{"formula": "clean Ru(0001)", "case": "reaction CoCp(CO)2 → C7H4CoO2* + H* (by C-H scission; CoCp(CO)2 = dicarbonyl(cyclopentadienyl)cobalt) at a full inhibitor layer of bis(dimethylamino)dimethylsilane (bound by SiMe2(NMe2)2 → SiC6H17N2* + ½ H2; 1.9 per nm²), 10 Pa gas pressure, 1.57 nm² cell", "xc": "transition-state theory on rev-vdW-DF2//r2SCAN+rVV10", "remark": "not checked against measurements; an unconfirmed saddle; no path to this product was searched; the inhibitors move aside, over an unknown barrier; with estimated vibrations", "log10 of the net rate per site in s⁻¹, ignoring competing reactions (150 °C)": -11.8, "log10 of the net rate per site in s⁻¹, ignoring competing reactions (250 °C)": -9.9, "log10 of the net rate per site in s⁻¹, ignoring competing reactions (350 °C)": -8.5}
{"formula": "the gas-phase ligand exchange MoO2I2 + AlCl3 → MoO2ClI + AlCl2I", "xc": "PBE0-D3(BJ)//ωB97X-D3(BJ)", "remark": "not checked against measurements", "reaction enthalpy at 298 K [kJ/mol]": 11.7}
{"formula": "the reaction Ta(N(CH3)2)4(NH)* → Ta(N(CH3)2)3(NH)* + N(CH3)2* on N-terminated ε-TaN(10-11)", "xc": "r2SCAN+rVV10//rev-vdW-DF2", "remark": "the same calculation in rev-vdW-DF2 missed its lab check; no saddle, as the path falls straight to the products", "energy of the proposed path's top above the adsorbed reactant [eV]": 0.37}
{"formula": "clean Cu(111)", "case": "reaction HfCl4 → HfCl3* + Cl* at a full inhibitor layer of pivalic acid (bound by tBuCOOH → C5H9O2* + ½ H2; 3.4 per nm²), less one molecule per cell,, surface cell area 1.48 nm²", "xc": "optB88-vdW//r2SCAN+rVV10", "remark": "not checked against measurements; the inhibitors move aside, over an unknown barrier", "transition-state energy (relative to the separated reactants) [eV]": -1.53, "activation barrier (from the adsorbed state) [eV]": 0.45, "shift of the transition-state energy by the inhibitor (inhibited less uninhibited surface, each at its best site) [eV]": -0.82, "reaction energy (from the separated reactants to the adsorbed products) [eV]": -1.77}
{"formula": "bixbyite In₂O₃", "case": "diffusion of O-site S via O vacancies, path: the lowest for long-range travel, charge +2", "xc": "DFT-r2SCAN", "remark": "a rival form or path lies close; not checked against measurements", "migration barrier at a hydrostatic volume change of -1.5% [eV]": 2.603, "migration barrier at a hydrostatic volume change of +1.5% [eV]": 2.337, "migration barrier at -2% biaxial strain in the (001) plane in the most favourable orientation [eV]": 2.860, "migration barrier at +2% biaxial strain in the (001) plane in the most favourable orientation [eV]": 2.363, "migration barrier at -1% strain under uniaxial stress along [110] in the most favourable orientation [eV]": 2.540, "migration barrier at +1% strain under uniaxial stress along [110] in the most favourable orientation [eV]": 2.389}
{"formula": "bare anatase TiO₂ (101) slab", "case": "ligand transfer O* + Hacac → O-H* + acac*, which hands acac to a top Ti atom (originally bonded to 5 O), 1.55 nm² supercell", "xc": "RPBE//r2SCAN+rVV10", "remark": "not checked against measurements; a lower path may exist", "activation barrier (from the adsorbed state) [eV]": 0.32, "transition-state energy (relative to the separated reactants) [eV]": 0.39, "reverse barrier [eV]": 0.43, "overall barrier (largest rise from any state to a later one) [eV]": 0.39}
{"formula": "hydroxylated monoclinic HfO2(-111), with 2.3 terminal OH and 2.3 bridging OH per nm²", "case": "Mo atom (in HMoO3; bonded to 3 O, and to 2 O of the surface) of the adsorbed product of the step O-MoO2Cl* + H2O → O-MoO2(OH)* + HCl (earlier: MoO2Cl2 binds at O-H and loses Cl as HCl), coverage 0.76 per nm²", "xc": "r2SCAN on r2SCAN+rVV10 geometries", "remark": "the product may have lower forms; less sure, as electrons probably drifted into a level that the hole pulls down", "Bader charge of Mo (with the core hole, counting its charge) [e]": 2.44, "adsorbate's gain of Bader electrons with the core hole (which overstates the charge transfer)": 0.63}
{"formula": "ferroelectric o-phase (Pca21) Hf₀.₅Zr₀.₅O₂ (001) layer between two grounded W (110) contacts", "case": "thickness 8 cation layers, ordered alloy, bcc-W strained to the film's in-plane lattice, single domain, abrupt interfaces, cubic fluorite as the polarization reference, top interface enriched by 1/2 F per outermost cation, polarization pointing down", "xc": "TASK on r2SCAN+rVV10 geometries", "remark": "not checked against measurements", "out-of-plane electric field in the film (negative if it opposes the polarization) [MV/cm]": 2.7}
{"formula": "gas-phase reaction Si(OMe)3(OtBu) → Si(OH)(OMe)3 + Me2C=CH2", "xc": "ωB97M(2)//PBE0-D3(BJ)", "remark": "not checked against measurements", "reaction enthalpy at 298 K [kJ/mol]": 64.8}
{"formula": "gas-phase reaction Al(MeCp)I2 → AlHI2 + cyclo[C(CH2)CHCHCHCH]", "xc": "rev-vdW-DF2//PBE0-D3(BJ)", "remark": "not checked against measurements", "reaction enthalpy at 298 K [kJ/mol]": 182.6}
{"formula": "amorphous Si3N4 with 4.3 NH2 and 4.3 NH per nm²", "case": "reaction NH2* + benzaldehyde → N=C7H6* + H2O, 1.16 nm² cell", "xc": "HSE06-D3(BJ)//r2SCAN+rVV10", "remark": "not checked against measurements; its edge-sharing tetrahedra may be unusually reactive; one patch of a glass that a learned potential made; the slab has a lower form", "reaction energy (from the separated reactants to the adsorbed products) [eV]": -0.85, "reaction energy (from the separated reactants to the separated products) [eV]": -0.23, "desorption energy of the gaseous product [eV]": 0.62}
{"formula": "oxidative addition of HI to Rh(acac)(CO) to form RhH(acac)I(CO) in the gas phase", "case": "acac: acetylacetonate", "xc": "r2SCAN-D4//ωB97X-D3(BJ)", "remark": "the same calculation in ωB97M-V missed its lab check on transition metals' reaction enthalpies", "reaction enthalpy at 298 K [kJ/mol]": -181.8}
{"formula": "quartz (SiO₂)", "sg": "P3₂21, No. 154", "case": "C_Si-Liᵢ, charge state +1, C2 symmetry", "xc": "DFT-r2SCAN", "mean distance from C to 2 O neighbours (for the defect's C) [Å]": 1.365, "net spin moment [μB]": 0}
{"formula": "rock salt AlN with Sc on 66.7% of the cation sites", "case": "stress-free, one quasi-random Sc32Al16N48 cell", "xc": "r2SCAN+rVV10", "volume per cation site [Å³]": 20.74}
{"formula": "polar orthorhombic (Pca21) ZrO2 with Cd on 6.25% of the cation sites and compensating vacancies on 3.12% of the O sites", "case": "stress-free, one quasi-random Zr30Cd2O62 cell, single domain, axis 1 the long one and 3 along the polarization as counted from fluorite", "xc": "DFT-PBEsol", "remark": "not checked against measurements", "elastic constant C11 [GPa]": 332, "elastic constant C22 [GPa]": 340, "elastic constant C33 [GPa]": 344, "elastic constant C23 [GPa]": 123, "elastic constant C13 [GPa]": 114, "elastic constant C12 [GPa]": 138}
{"formula": "the gas-phase dissociation IrF4⁻ → IrF3 + F⁻", "xc": "ωB97M-V//ωB97X-D3(BJ)", "remark": "not checked against measurements", "dissociation energy at 0 K [eV]": 4.74}